DFT results

compound; case; theory; remark; energy relative to 0.5 perovskite BaZrO3 + 0.5 perovskite CaZrO3 [meV per formula unit]
Ca-substituted perovskite BaZrO3 (4 Ca on Ba sites per 8 formula units); disorder modeled by one quasirandom supercell at zero stress; HSE06 on r²SCAN+rVV10 geometries; "not checked against measurements; the perovskite cell's tilts and polarity may come from its cation order"; 184.6